Computed values

At the RPBE level, niobium(III) nitride (Fm-3m, no. 225) (in uniaxial strain normal to (111), lateral lattice held) (remark: in r2SCAN the structure is unstable, or nearly so, even before it's strained) shows a true stress at 36% tensile strain of 68.5 GPa, a true stress at 39% tensile strain of 70.9 GPa, a true stress at 42% tensile strain of 72.7 GPa, a true stress at 45% tensile strain of 73.9 GPa, a true stress at 48% tensile strain of 74.8 GPa and a true stress at 51% tensile strain of 75.2 GPa.